Calculated properties

Rh2CoNi5Ag4 (P1); PBEsol (remark: doubtful: the reference from which the result counts may be unsound); alloy formation enthalpy from the Cm parent compounds RhCo$_{3}$Ag$_{2}$ and RhNi$_{3}$Ag$_{2}$ 5.916 meV/atom